Simulation summary

Formula & Space group & Case & Method & Energy of substitution [eV] \\
\hline
monoclinic Mg₂CdSe₃ & Cc & iodine incorporated on the selenium sublattice (ISe) (site 2 of 3), 1 in 18 & MACE-MPA-0 (machine-learned potential) & 0.9 \\